{"formula": "Ti5Co3Al2", "sg": "P4/mmm, tetragonal", "xc": "BEEF-vdW", "remark": "doubtful", "density of states within about 0.2 eV of the Fermi level [states/eV per atom]": 0.916, "spin polarisation near the Fermi level [%]": -4.69, "largest spin moment on one atom [μB]": 0.613}
{"formula": "ordered TaW4.5Mo0.5", "sg": "P-3m1, trigonal", "case": "(10-10) surface plane, 3.9 Å thin film", "xc": "r2SCAN", "density of states within about 0.2 eV of the Fermi level [states/eV per atom]": 0.755}
{"formula": "UPtAl", "sg": "P-62m, hexagonal", "case": "(10-10) surface plane, 11.9 Å thin film", "xc": "PBEsol", "density of states within about 0.2 eV of the Fermi level [states/eV per atom]": 2.054, "spin polarisation near the Fermi level [%]": 66.24, "largest spin moment on one atom [μB]": 2.201}
{"formula": "Ti2Ni3Si4", "sg": "Cmce, orthorhombic", "case": "(110) surface plane, 9.4 Å thin film", "xc": "BEEF-vdW", "density of states within about 0.2 eV of the Fermi level [states/eV per atom]": 0.474}
{"formula": "Pd3In2Sb", "case": "(110) film, about 12 Å thick (on the ordered crystal's own axes)", "xc": "PBEsol", "density of states within about 0.2 eV of the Fermi level [states/eV per atom]": 0.480}
{"formula": "ordered Hf2Ge0.5Si0.5", "sg": "P4/mcc, tetragonal", "case": "(101) surface plane, 10.2 Å thin film", "xc": "r2SCAN", "density of states within about 0.2 eV of the Fermi level [states/eV per atom]": 0.549}
{"formula": "A15 Cr", "case": "(111) surface plane, 6.8 Å thin film", "xc": "PBEsol", "density of states within about 0.2 eV of the Fermi level [states/eV per atom]": 1.269}
{"formula": "CaPd2Sn", "case": "(100)-oriented slab, slab thickness of about 8 Å, surface indexed in the ordered cell", "xc": "HISS", "density of states within about 0.2 eV of the Fermi level [states/eV per atom]": 0.428}
{"formula": "NbWS3Se", "sg": "P21/m, monoclinic", "case": "freestanding sheet, 1-layer", "xc": "HSE06+D3(BJ)", "density of states within about 0.2 eV of the Fermi level [states/eV per atom]": 0.298}
{"formula": "La5NS4", "sg": "R-3m", "xc": "r2SCAN+D3(BJ)", "density of states within about 0.2 eV of the Fermi level [states/eV per atom]": 0.466}
{"formula": "Hf3RhCu2", "sg": "P4/mmm", "xc": "HSE06", "density of states within about 0.2 eV of the Fermi level [states/eV per atom]": 0.766}
{"formula": "ordered Ti2In0.5Ga0.5", "sg": "C2/m, monoclinic", "case": "(100) surface plane, 13.5 Å thin film", "xc": "PBEsol", "density of states within about 0.2 eV of the Fermi level [states/eV per atom]": 1.402}
{"formula": "LaZnAl", "sg": "Pnma, orthorhombic", "case": "(010) surface plane, 9.3 Å thin film", "xc": "r2SCAN+SOC", "density of states within about 0.2 eV of the Fermi level [states/eV per atom]": 0.536}
{"formula": "SrAgZn2In", "sg": "Imm2, orthorhombic", "case": "(100) surface plane, 6.5 Å thin film", "xc": "HSE06", "density of states within about 0.2 eV of the Fermi level [states/eV per atom]": 0.422}
{"formula": "AuSn2Sb", "sg": "R3m, rhombohedral", "case": "(11-20) surface plane, 4.1 Å thin film", "xc": "HSE06", "density of states within about 0.2 eV of the Fermi level [states/eV per atom]": 0.345}
{"formula": "Sr2IrCuO6", "sg": "I4/m", "xc": "PBEsol", "remark": "not the ground state", "density of states within about 0.2 eV of the Fermi level [states/eV per atom]": 0.487, "spin polarisation near the Fermi level [%]": 31.96, "shear modulus (Hill average) [GPa]": 47.59, "Young's modulus (Hill average) [GPa]": 127.6, "elastic constant C11 [GPa]": 231.8, "elastic constant C12 [GPa]": 87.39}
{"formula": "FeAl", "sg": "Imma, orthorhombic", "case": "(001) surface plane, 12.3 Å thin film", "xc": "PBEsol", "density of states within about 0.2 eV of the Fermi level [states/eV per atom]": 0.899, "spin polarisation near the Fermi level [%]": -40.41, "largest spin moment on one atom [μB]": 2.127}
{"formula": "SrAu2Sn2", "sg": "P21/m", "xc": "PBEsol", "remark": "doubtful", "density of states within about 0.2 eV of the Fermi level [states/eV per atom]": 0.438}
{"formula": "BaIn2Ga2", "sg": "I4/mmm", "xc": "r2SCAN+D3(BJ)", "density of states within about 0.2 eV of the Fermi level [states/eV per atom]": 0.219}
{"formula": "Ti3MoC3N", "sg": "R3m", "case": "(11-20) surface, 6.0 Å film", "xc": "r2SCAN", "density of states within about 0.2 eV of the Fermi level [states/eV per atom]": 0.503}
{"formula": "VNbO4", "sg": "Cmm2, orthorhombic", "case": "(100) surface plane, 9.9 Å thin film", "xc": "HISS", "density of states within about 0.2 eV of the Fermi level [states/eV per atom]": 0.096, "spin polarisation near the Fermi level [%]": 31.00, "largest spin moment on one atom [μB]": 1.658}
{"formula": "WReSSe3", "sg": "Pmn21, orthorhombic", "case": "freestanding sheet, 1-layer", "xc": "LDA", "remark": "doubtful: the cells may differ in a second way, such as a distortion that only some of them made, so their differences needn't come from the stated change", "density of states within about 0.2 eV of the Fermi level [states/eV per atom]": 0.475}
{"formula": "Hf2TaC2N", "sg": "P3m1, trigonal", "case": "(11-20) surface plane, 4.8 Å thin film", "xc": "r2SCAN+SOC", "density of states within about 0.2 eV of the Fermi level [states/eV per atom]": 0.404}
{"formula": "HfTa2Nb2", "sg": "R-3m, rhombohedral", "case": "(10-11) surface plane, 11.7 Å thin film", "xc": "r2SCAN+SOC", "density of states within about 0.2 eV of the Fermi level [states/eV per atom]": 1.417}